Computed values

At the r2SCAN level, Zr₂Zn₂GaSn (P6̄m2) (using the Zr₂Zn₂GaAl cell parameters) shows a density of states within about 0.2 eV of the Fermi level of 0.263 states/eV per atom, a Drude plasma energy (mean over directions) of 4.096 eV, a Drude plasma energy (in the basal plane) of 2.321 eV, a Drude plasma energy (along c) of 6.290 eV, a resistivity times mean free path, ρλ (mean over directions) of 19.51 10⁻¹⁶ Ω m² and a resistivity times mean free path, ρλ (in the basal plane) of 50.87 10⁻¹⁶ Ω m².
At the HSE06 level, Zr₂MoPt (Fm3̄m) shows a density of states within about 0.2 eV of the Fermi level of 0.330 states/eV per atom and a mean Fermi velocity of 4.675 10⁵ m/s.
At the HISS level, CrAl₂ (P6/mmm) shows a density of states within about 0.2 eV of the Fermi level of 0.344 states/eV per atom and a mean Fermi velocity of 3.362 10⁵ m/s.
At the LAK level, LaTaNi2Ge2 (P-3m1) shows a density of states within about 0.2 eV of the Fermi level of 0.709 states/eV per atom.
At the HSE06 level, Ru2CuAl (Pmmm) (on the lattice of Pt2CuAl) shows a density of states within about 0.2 eV of the Fermi level of 0.855 states/eV per atom and a mean Fermi velocity of 4.320 10⁵ m/s.
According to r2SCAN, Zr₂VAl₃ (R3̄m) (uniaxial strain ε = -1.2% along [0001]) has a density of states within about 0.2 eV of the Fermi level of 0.745 states/eV per atom, a spin polarisation near the Fermi level of -3.74 %, a largest spin moment on one atom of 1.238 μB, an energy relative to the unstrained cell of 1.633 meV/atom and a uniaxial stress, positive in tension of -2.470 GPa.
At the r2SCAN level, Hf₂CrIn (P4/mmm) (uniaxial strain ε = +1.6% along [100]) shows a density of states within about 0.2 eV of the Fermi level of 0.608 states/eV per atom, a mean Fermi velocity of 3.377 10⁵ m/s, an energy relative to the unstrained cell of 2.227 meV/atom and a uniaxial stress, positive in tension of 2.201 GPa.
At the r2SCAN level, In2AuAg (Fm-3m) shows a density of states within about 0.2 eV of the Fermi level of 0.374 states/eV per atom, a Drude plasma energy (mean over directions) of 8.725 eV and a resistivity times mean free path, ρλ (mean over directions) of 8.351 10⁻¹⁶ Ω m².
According to HSE06, ZrCu₅ (P6/mmm) has a density of states within about 0.2 eV of the Fermi level of 0.641 states/eV per atom.
According to PBEsol, ordered ScTe₀.₅Se₀.₅ (P6̄m2) (uniaxial strain ε = +4.5% along [0001]) has a density of states within about 0.2 eV of the Fermi level of 0.861 states/eV per atom, a mean Fermi velocity of 2.944 10⁵ m/s, a Drude plasma energy (mean over directions) of 3.241 eV, a Drude plasma energy (in the basal plane) of 3.159 eV, a Drude plasma energy (along c) of 3.401 eV and a resistivity times mean free path, ρλ (mean over directions) of 16.29 10⁻¹⁶ Ω m².
According to optB88-vdW, TiWCoCu (Pmmm) (uniaxial ε_[001] = +2%, ε_⊥ = 0) has a density of states within about 0.2 eV of the Fermi level of 0.954 states/eV per atom and a mean Fermi velocity of 3.617 10⁵ m/s.
At the r2SCAN+SOC level, Sr2Pt2InSi (P4mm) shows a density of states within about 0.2 eV of the Fermi level of 0.630 states/eV per atom.
At the PBEsol level, Nb₄B₂SnTe (P6̄m2) (uniaxial strain ε = -1.2% along [112̄0]) shows a density of states within about 0.2 eV of the Fermi level of 0.426 states/eV per atom, an energy relative to the unstrained cell of 1.167 meV/atom and a uniaxial stress, positive in tension of -2.152 GPa.
According to LDA, WCuAl (Imma) (using the TaCuAl cell parameters) has a density of states within about 0.2 eV of the Fermi level of 0.360 states/eV per atom.
At the HSEsol+SOC level, Ta3Ru (Pm-3n) shows a density of states within about 0.2 eV of the Fermi level of 0.478 states/eV per atom.
According to PBEsol, YRuCu (Imma) (+1% (001) biaxial strain) has a density of states within about 0.2 eV of the Fermi level of 0.662 states/eV per atom, an energy relative to the unstrained cell of 2.010 meV/atom and a mean in-plane stress, positive in tension of 1.846 GPa.